Simulation summary

Calculations on the (100) surface plane of Nb2Rh5Pt5 intermetallic (space group C2/m) (15.6 Å thick layer) with HISS yield an electronic DOS in a window of about ±0.2 eV centered on the Fermi energy of 0.612 states/eV per atom. Calculations on Co incorporated on the Al sublattice (Co_Al) in yttrium aluminum nitride (Y3AlN) (space group Pm-3m) (on 1 of 7 sublattice sites) with GGA-PBEsol yield an electronic DOS in a window of about ±0.4 eV centered on the Fermi energy of 0.550 states/eV per atom, a spin polarisation near the Fermi level of -9.71 %, a M_tot per cell of 0.679 Bohr magnetons and a maximum atom-resolved spin moment of 1.446 Bohr magnetons. With GGA-PBEsol, we obtain for the (110) surface of TiV2Ir (space group Ama2) (9.8 Å film) a γ_surf of 3.16 J/m^2. With TASK, we obtain for the (110) surface plane of barium arsenide (BaAs3) (space group P21/c) (9.9 Å thick layer) a work function Φ of 3.11 eV. With HSE, we obtain for a slab model of the (001) surface of Y5Ir2 intermetallic (thickness ≈ 7 Å) an electronic DOS in a window of about ±0.2 eV centered on the Fermi energy of 0.747 states/eV per atom. Calculations on Zr6In2N (space group Fm-3m) with r²SCAN yield a length of lattice vector a of 9.006 Å, a theoretical density of 7.192 g/cm³, a mean nearest-neighbour (NN) spacing of 2.477 Å and a minimum atomic pair distance r_min of 2.275 Å. Calculations on a neutral Ga vacancy in HfV2Ga4 (space group I4/mmm) (28-atom cell, from the pure elements) with MACE-MPA-0 (machine-learned potential) yield a formation energy of 1.81 eV. With HSE, we obtain for FeCo5Pd2 (space group P3m1) (remark: doubtful: the cells may be in different spin or electronic states, so their differences needn't come from the stated change) a net spin moment of 1.64 μ_B/atom. Calculations on Se incorporated on the Al sublattice (Se_Al) in ScAlO3 perovskite (on 1 of 8 sublattice sites) with r²SCAN yield a M_tot per cell of 1 Bohr magnetons and a maximum atom-resolved spin moment of 0.298 Bohr magnetons. With GGA-PBEsol, we obtain for the (110) surface plane of ordered InP0.5As0.5 (space group P4/mmm) (8.3 Å thick layer) a γ_surf of 0.50 J/m^2. With GGA-PBEsol, we obtain for the (11-20) surface of CoPd (space group P-6m2) (4.0 Å film) a work function Φ of 4.76 eV. With r²SCAN, we obtain for the (110) surface of Fe2AgAl3 (space group P4/mmm) (8.1 Å film) (remark: doubtful) a work function Φ of 4.62 eV. Calculations on Ru2Ni3Al3Si2 (space group Amm2) with MACE-MPA-0 (machine-learned potential) yield an incompressibility of 206 GPa. With r²SCAN+D3(BJ)-ATM+SOC, we obtain for a neutral Ti-on-In antisite (Ti_In) in hafnium titanium indium carbide (Hf2TiInC) (space group P4/mmm) (simulation box of 30 atoms) an electronic DOS in a window of about ±0.4 eV centered on the Fermi energy of 0.640 states/eV per atom. Calculations on Al incorporated on the Zn sublattice (Al_Zn) in lanthanum zinc carbide (LaZnC) (space group C2/m) (on 1 of 8 sublattice sites) with HSE yield an electronic DOS in a window of about ±0.4 eV centered on the Fermi energy of 0.530 states/eV per atom. With DD-RSH-CAM, we obtain for barium thallium molybdenum oxide (BaTl2Mo2O8) (space group R-3m) a calculated energy band gap of 5.87 eV. Calculations on the (110) surface of InGaAs2 (space group I-42d) (6.2 Å film) with HSE yield a calculated energy band gap of 1.00 eV. In the lab, Ga0.5In0.5As (alloy) shows a band gap of 0.8 eV (polycrystal, 100 K, direct, n = 5e16 to 2.5e18 cm-3, photoconductivity). With OFR2, we obtain for a neutral Se-on-Bi antisite (Se_Bi) in nickel bismuth selenide (NiBiSe) (space group P213) (simulation box of 24 atoms) an electronic DOS in a window of about ±0.4 eV centered on the Fermi energy of 0.546 states/eV per atom. With HSE, we obtain for the (100) surface of Ag5Cu2 (space group C2/m) (9.5 Å film) a work function Φ of 4.14 eV. Calculations on nickel cobalt germanide (NiCo2Ge2) (space group P-6m2) with r²SCAN+rVV10 (remark: not the ground state) yield an atomic volume of 12.7 Å³/atom. Calculations on the (101) surface of CoCuSn4 (space group P4/mmm) (3.6 Å film) with r²SCAN yield a net spin moment of 0.36 μ_B/atom. With HISS, we obtain for potassium aluminum fluoride (K2AlF6) (space group P-3m1) (remark: doubtful: a missing or small moment may come from starting with too little spin, or none) a calculated energy band gap of 0.00 eV. With HSE, we obtain for a slab model of the (001) surface of calcium platinum arsenide (Ca2PtAs2) (slab thickness of about 10 Å, surface indexed in the ordered cell) an electronic DOS in a window of about ±0.2 eV centered on the Fermi energy of 0.419 states/eV per atom. Calculations on a (010) film of Rb2AgNbS4 (about 14 Å thick, with Te for the outermost S) with r²SCAN yield an electron affinity of 3.65 eV. Calculations on Se incorporated on the F sublattice (Se_F) in rutile MgF2 (space group P42/mnm) (biaxial ε∥ = -1% on (001), doping level 1/16) with DFT-LDA yield a M_tot per cell of 1 Bohr magnetons and a maximum atom-resolved spin moment of 0.364 Bohr magnetons. Calculations on magnesium lead selenide (MgPbSe2) (space group C2/m) with PET-OMat-S (machine-learned potential) yield an atomic volume of 25.7 Å³/atom. Calculations on the (001) surface of LaIrGe2 (space group Cmcm) (6.6 Å film) with GGA-PBEsol yield a work function Φ of 4.01 eV. With HSEsol, we obtain for a (110) film of Ba5Mg4Ga (about 9 Å thick ({110} on the underlying cubic axes)) a work function Φ of 2.57 eV. With PET-MAD-S 1.6 (machine-learned potential), we obtain for a neutral Sb monovacancy (V_Sb) (4-fold site) in Sr2Ir4GeSb3 (space group P-4m2) (pure-element reservoirs, 30-atom supercell) a formation energy of 1.84 eV. Calculations on CaPd4Ga2Al intermetallic (space group R-3m) with GGA-PBEsol yield a formation enthalpy of -0.74 eV atom⁻¹. Calculations on InAlS2 (space group C2) with r²SCAN yield a formation enthalpy of -0.93 eV atom⁻¹. With GGA-PBEsol, we obtain for the (110) surface plane of CoNiCuAl intermetallic (space group F-43m) (4.0 Å thick layer) a γ_surf of 2.18 J/m^2.